Computed values

Formula & Space group & Theory & Remark & Bulk modulus [GPa] \\
\hline
MgTiFe$_{4}$ & F$\bar{4}$3m & PBEsol & doubtful & 165 \\